Simulation summary

* InMgPt$_2$Sr (I$\bar{4}$m2): r2SCAN ρλ figure of merit along the worst transport axis 15.5 ×10⁻¹⁶ Ω m²
* AmGa$_2$Se$_4$ (Cccm): r²SCAN+rVV10 valence-band separation E$_{v1}$ − E$_{v2}$ within the VBM spin channel 0.00 eV